Hf2ZrIn3, (010) slab, t_film ≈ 13 Å, surface ∥ parent {110}_tet by HSEsol+SOC → density of states N(E) averaged over approximately EF ± 0.2 eV 0.515 states/eV per atom
VSn2 (I4/mcm), (100) surface, 10.0 Å film by r²SCAN → density of states N(E) averaged over approximately EF ± 0.2 eV 1.020 states/eV per atom